the reaction Si3H8* → SiH3SiH2SiH2* + H* on Ni/Si-terminated NiSi(010) (axes b < a < c) by harmonic transition-state theory on rev-vdW-DF2 (remark: this method missed its lab check on barriers; an adsorbate has partly split; the barrier may be too low, as DFT didn't follow the whole path) → log10 of the backward rate constant in site⁻¹ s⁻¹ at 300 °C and unit coverages 3.9